Calculated properties

Within r²SCAN, SrYGaTe₄ [P1̄] is found to have a theoretical energy gap of 0.88 eV.
Within r²SCAN, YAuRu2O6 [P1] is found to have a theoretical energy gap of 0.00 eV.